Computed values

According to DFT-r2SCAN, Sc2ZrN3 (space group C2/m) has a modulus of rigidity of 175 GPa and a modulus of elasticity of 418 GPa.